Computed values

Mo3O8F2 (P1, triclinic)
functional: DFT-r2SCAN
formation energy: -2.18 eV atom⁻¹